[DFT (PBEsol)] tetragonal MnPdNiGa (space group I-4m2), (001) biaxial strain, ε = +1%: average DOS within approximately ±0.2 eV of the Fermi level = 0.385 states/eV per atom, average Fermi velocity = 4.792 10⁵ m/s, spin polarisation in the vicinity of the Fermi level = 3.43 %, maximum site-projected spin moment = 3.470 Bohr magnetons, E_MAE (easy axis > 0) = -0.107 meV atom⁻¹, magnetocrystalline anisotropy constant K (K > 0 for an easy axis) = -1.321 MJ/m³
[r2SCAN meta-GGA] orthorhombic V2Pd3Pt3 (space group Fmmm) (remark: doubtful): average DOS within approximately ±0.2 eV of the Fermi level = 0.900 states/eV per atom